DFT results

## sodium lithium vanadium selenide (NaLi2VSe4) [I-42m]
r2SCAN+rVV10 results
V 3d orbital occupancy per atom: 3.7
barycentre of the filled part of the V 3d band referenced to the valence band edge E_v: -2.08 eV
Se 4p orbital occupancy per atom: 4.8
barycentre of the filled part of the Se 4p band referenced to the valence band edge E_v: -1.69 eV

## barium erbium niobium oxide (Ba2ErNbO6) [Fm-3m]
r2SCAN results
Ba 5p orbital occupancy per atom: 5.9
barycentre of the filled part of the Ba 5p band referenced to the valence band edge E_v: -10.73 eV
Er 5d orbital occupancy per atom: 1.3
barycentre of the filled part of the Er 5d band referenced to the valence band edge E_v: -2.41 eV
Nb 4d orbital occupancy per atom: 2.6
barycentre of the filled part of the Nb 4d band referenced to the valence band edge E_v: -3.22 eV

## Ta4AlGe [P4/mcc]
r2SCAN results
Ta 5d orbital occupancy per atom: 4.0
Ta 5d-band center vs. E_F (occupied states): -2.30 eV
Al 3p orbital occupancy per atom: 2.4
Al 3p-band center vs. E_F (occupied states): -3.38 eV
Ge 4s orbital occupancy per atom: 1.2
Ge 4s-band center vs. E_F (occupied states): -10.28 eV

## C10H7Br3N2O [P-1]
r2SCAN+rVV10 results
C 2p orbital occupancy per atom: 2.7
barycentre of the filled part of the C 2p band referenced to the valence band edge E_v: -5.12 eV
H 1s orbital occupancy per atom: 0.7
barycentre of the filled part of the H 1s band referenced to the valence band edge E_v: -5.83 eV
O 2p orbital occupancy per atom: 4.5
barycentre of the filled part of the O 2p band referenced to the valence band edge E_v: -2.71 eV

## Cr2GeVS6 [R3]
r2SCAN results
Cr 3d orbital occupancy per atom: 4.7
barycentre of the filled part of the Cr 3d band referenced to the valence band edge E_v: -2.82 eV
Ge 4s orbital occupancy per atom: 1.4
barycentre of the filled part of the Ge 4s band referenced to the valence band edge E_v: -9.38 eV
Ge 4p orbital occupancy per atom: 2.1
V 3d orbital occupancy per atom: 3.7

## yttrium nickel fluoride (YNiF6) [P-1]
r2SCAN+U results
Y 4d orbital occupancy per atom: 0.9
barycentre of the filled part of the Y 4d band referenced to the valence band edge E_v: -3.04 eV
Ni 3d orbital occupancy per atom: 7.8
barycentre of the filled part of the Ni 3d band referenced to the valence band edge E_v: -3.25 eV
F 2p orbital occupancy per atom: 5.6
barycentre of the filled part of the F 2p band referenced to the valence band edge E_v: -2.55 eV

## Y2CuIn8 [P4/mmm]
r2SCAN results
Y 4d orbital occupancy per atom: 2.4
Y 4d-band center vs. E_F (occupied states): -2.36 eV
Cu 3d orbital occupancy per atom: 9.7
Cu 3d-band center vs. E_F (occupied states): -3.66 eV
In 5s orbital occupancy per atom: 1.1
In 5s-band center vs. E_F (occupied states): -5.66 eV

## ordered CsYTe1.5Se0.5 [P3m1]
r2SCAN+rVV10 results
Cs 5p orbital occupancy per atom: 6.0
barycentre of the filled part of the Cs 5p band referenced to the valence band edge E_v: -8.85 eV
Y 4d orbital occupancy per atom: 1.8
Te 5s orbital occupancy per atom: 1.7
barycentre of the filled part of the Te 5s band referenced to the valence band edge E_v: -10.24 eV
Te 5p orbital occupancy per atom: 4.9

## Li4AlIrO6 [C2]
r2SCAN results
Al 3p orbital occupancy per atom: 0.6
Al 3p-band center vs. E_F (occupied states): -5.45 eV
Ir 5d orbital occupancy per atom: 6.4
Ir 5d-band center vs. E_F (occupied states): -4.64 eV
O 2p orbital occupancy per atom: 5.1
O 2p-band center vs. E_F (occupied states): -3.93 eV

## La(NO3)3 [P21/c]
r2SCAN+rVV10 results
La 5d orbital occupancy per atom: 1.1
barycentre of the filled part of the La 5d band referenced to the valence band edge E_v: -4.04 eV
La 4f orbital occupancy per atom: 0.2
barycentre of the filled part of the La 4f band referenced to the valence band edge E_v: -2.10 eV
N 2p orbital occupancy per atom: 1.8
barycentre of the filled part of the N 2p band referenced to the valence band edge E_v: -7.51 eV

## Sc-Rh-In compound ScRh2In [P4/mmm]
r2SCAN results
Sc 3d orbital occupancy per atom: 1.7
Sc 3d-band center vs. E_F (occupied states): -2.87 eV
Rh 4d orbital occupancy per atom: 8.5
Rh 4d-band center vs. E_F (occupied states): -2.66 eV
In 5s orbital occupancy per atom: 1.0
In 5s-band center vs. E_F (occupied states): -6.95 eV

## sodium calcium neptunium oxide (Na2Ca2NpO6) [C2/m]
r2SCAN+U results
Np 6d orbital occupancy per atom: 1.7
barycentre of the filled part of the Np 6d band referenced to the valence band edge E_v: -2.83 eV
Np 5f orbital occupancy per atom: 3.6
barycentre of the filled part of the Np 5f band referenced to the valence band edge E_v: -1.09 eV
O 2p orbital occupancy per atom: 4.9
barycentre of the filled part of the O 2p band referenced to the valence band edge E_v: -1.64 eV

## cesium potassium barium chloride (Cs4K3BaCl8) [R-3m]
r2SCAN+rVV10 results
Cl 3p orbital occupancy per atom: 5.8
Cl 3p-band center vs. E_F (occupied states): -6.39 eV

## calcium chromium neptunium oxide (CaCrNpO6) [P-31c]
r2SCAN+U results
O 2p orbital occupancy per atom: 4.7
barycentre of the filled part of the O 2p band referenced to the valence band edge E_v: -3.37 eV

## chromium nickel phosphide (CrNiP) [P-62m]
r2SCAN results
Cr 3d orbital occupancy per atom: 5.1
Cr 3d-band center vs. E_F (occupied states): -2.23 eV
Ni 3d orbital occupancy per atom: 8.9
Ni 3d-band center vs. E_F (occupied states): -2.47 eV
P 3p orbital occupancy per atom: 3.9
P 3p-band center vs. E_F (occupied states): -5.26 eV

## Pd-Pt-Ga compound Pd6PtGa2 [Fmmm]
r2SCAN results
Pd 4d orbital occupancy per atom: 9.3
Pd 4d-band center vs. E_F (occupied states): -2.78 eV
Pt 5d orbital occupancy per atom: 9.0
Pt 5d-band center vs. E_F (occupied states): -2.97 eV
Ga 4s orbital occupancy per atom: 1.1
Ga 4s-band center vs. E_F (occupied states): -7.27 eV

## scandium silver germanide (ScAgGe) [P-6m2]
r2SCAN results
Sc 3d orbital occupancy per atom: 1.9
Sc 3d-band center vs. E_F (occupied states): -2.39 eV
Ag 4d orbital occupancy per atom: 9.7
Ag 4d-band center vs. E_F (occupied states): -5.97 eV
Ge 4s orbital occupancy per atom: 1.5
Ge 4s-band center vs. E_F (occupied states): -9.37 eV

## strontium copper gallium sulfide (SrCu2GaS4) [I-42m]
r2SCAN results
Cu 3d orbital occupancy per atom: 9.6
Cu 3d-band center vs. E_F (occupied states): -2.32 eV
Ga 4s orbital occupancy per atom: 1.0
Ga 4s-band center vs. E_F (occupied states): -8.46 eV
Ga 4p orbital occupancy per atom: 1.7
S 3p orbital occupancy per atom: 4.9

## CH8N3O3P [P21]
r2SCAN+rVV10 results
C 2p orbital occupancy per atom: 1.8
barycentre of the filled part of the C 2p band referenced to the valence band edge E_v: -5.79 eV
H 1s orbital occupancy per atom: 0.5
barycentre of the filled part of the H 1s band referenced to the valence band edge E_v: -6.61 eV
P 3p orbital occupancy per atom: 1.5
barycentre of the filled part of the P 3p band referenced to the valence band edge E_v: -5.29 eV

## BNH3F3 [Pbca]
r2SCAN+rVV10 results
B 2p orbital occupancy per atom: 0.9
barycentre of the filled part of the B 2p band referenced to the valence band edge E_v: -3.93 eV
N 2p orbital occupancy per atom: 4.2
barycentre of the filled part of the N 2p band referenced to the valence band edge E_v: -3.83 eV
H 1s orbital occupancy per atom: 0.4
barycentre of the filled part of the H 1s band referenced to the valence band edge E_v: -4.39 eV

## Bi2CuIrO8 [Cmmm]
r2SCAN+U results
Bi 6s orbital occupancy per atom: 1.2
Bi 6s-band center vs. E_F (occupied states): -9.71 eV
Bi 6p orbital occupancy per atom: 1.1
Bi 6p-band center vs. E_F (occupied states): -5.40 eV
Cu 3d orbital occupancy per atom: 9.2
Cu 3d-band center vs. E_F (occupied states): -3.80 eV

## Ba4Mg(CN2)4F2 [P21/c]
r2SCAN results
Ba 5p orbital occupancy per atom: 5.9
barycentre of the filled part of the Ba 5p band referenced to the valence band edge E_v: -11.61 eV
C 2p orbital occupancy per atom: 2.0
barycentre of the filled part of the C 2p band referenced to the valence band edge E_v: -4.79 eV
N 2p orbital occupancy per atom: 4.1
barycentre of the filled part of the N 2p band referenced to the valence band edge E_v: -3.03 eV

## C14H12CaN2O10 [P-1]
r2SCAN+rVV10 results
H 1s orbital occupancy per atom: 0.6
barycentre of the filled part of the H 1s band referenced to the valence band edge E_v: -5.53 eV

## SrAg6Zn6 [Immm]
r2SCAN results
Ag 4d orbital occupancy per atom: 9.9
Ag 4d-band center vs. E_F (occupied states): -5.11 eV
Zn 3d orbital occupancy per atom: 10
Zn 3d-band center vs. E_F (occupied states): -7.69 eV

## Rb2ZnU3S8 [R3m]
r2SCAN+rVV10 results
Rb 4p orbital occupancy per atom: 6.0
barycentre of the filled part of the Rb 4p band referenced to the valence band edge E_v: -11.31 eV
Zn 3d orbital occupancy per atom: 10
barycentre of the filled part of the Zn 3d band referenced to the valence band edge E_v: -7.43 eV
U 6d orbital occupancy per atom: 2.3
U 5f orbital occupancy per atom: 2.9

## lanthanum copper silicide (La4Cu3Si) [Pmm2]
r2SCAN results
La 5d orbital occupancy per atom: 2.3
La 5d-band center vs. E_F (occupied states): -1.61 eV
La 4f orbital occupancy per atom: 0.1
La 4f-band center vs. E_F (occupied states): -1.34 eV
Cu 3d orbital occupancy per atom: 9.7
Cu 3d-band center vs. E_F (occupied states): -3.23 eV

## C7H14N4OS [P-1]
r2SCAN+rVV10 results
N 2p orbital occupancy per atom: 3.4
barycentre of the filled part of the N 2p band referenced to the valence band edge E_v: -5.34 eV
S 3p orbital occupancy per atom: 4.4
barycentre of the filled part of the S 3p band referenced to the valence band edge E_v: -1.15 eV

## KBrO3 [R3m]
r2SCAN results
K 3p orbital occupancy per atom: 6.0
barycentre of the filled part of the K 3p band referenced to the valence band edge E_v: -11.29 eV
Br 4p orbital occupancy per atom: 2.4
barycentre of the filled part of the Br 4p band referenced to the valence band edge E_v: -5.87 eV
O 2p orbital occupancy per atom: 4.8
barycentre of the filled part of the O 2p band referenced to the valence band edge E_v: -2.09 eV

## double perovskite Ca2FeSbO6
r2SCAN+U results
Fe 3d orbital occupancy per atom: 5.6
barycentre of the filled part of the Fe 3d band referenced to the valence band edge E_v: -5.65 eV
Sb 5s orbital occupancy per atom: 0.6
barycentre of the filled part of the Sb 5s band referenced to the valence band edge E_v: -8.10 eV
Sb 5p orbital occupancy per atom: 1.1
barycentre of the filled part of the Sb 5p band referenced to the valence band edge E_v: -4.66 eV

## C16H18O2 [C2/c]
r2SCAN+rVV10 results
C 2p orbital occupancy per atom: 2.8
barycentre of the filled part of the C 2p band referenced to the valence band edge E_v: -4.87 eV
H 1s orbital occupancy per atom: 0.7
barycentre of the filled part of the H 1s band referenced to the valence band edge E_v: -5.46 eV
O 2p orbital occupancy per atom: 4.3
barycentre of the filled part of the O 2p band referenced to the valence band edge E_v: -4.73 eV

## Na2PtSe3 [C2/m]
r2SCAN results
Pt 5d orbital occupancy per atom: 8.4
barycentre of the filled part of the Pt 5d band referenced to the valence band edge E_v: -3.53 eV
Se 4p orbital occupancy per atom: 4.7
barycentre of the filled part of the Se 4p band referenced to the valence band edge E_v: -2.34 eV

## LuCo2CmO6 [Pmc21]
r2SCAN+U results
Cm 6d electron count per atom (filled states): 1.2
occupied Cm 6d band center relative to the VBM: -3.71 eV
Cm 5f electron count per atom (filled states): 7.1
occupied Cm 5f band center relative to the VBM: -0.74 eV
O 2p orbital occupancy per atom: 4.9
barycentre of the filled part of the O 2p band referenced to the valence band edge E_v: -3.26 eV